Crystal; Space group; System; Functional; Theoretical smallest direct gap [eV]; experimental value
ordered Hf0.5Zr0.5SnSe4; I-4m2; on the lattice of HfZrSn2S8; GAM; 1.005; -
In2S3; R-3c; -2% biaxial strain in the (11-20) plane; r²SCANh; 1.953; unstrained In2S3 (β, I41/amd): smallest direct gap = 2.0 eV (300 K, optical)